Calculated properties

| crystal | space group | functional | remark | ΔHf [eV atom⁻¹] |
|---|---|---|---|---|
| La2CdSi | Fm-3m | DFT (PBEsol) | - | -0.43 |
| VSnPtSe6 | Cm | r2SCAN meta-GGA | doubtful: it includes the strain energy of another functional's geometry | -0.52 |
| ZrSiC₂ | P6₃mc, #186 | r2SCAN meta-GGA | - | -0.14 |
| CaSr₂Na₃AsSb₂ | Amm2, #38 | HSE06 hybrid DFT | - | -0.94 |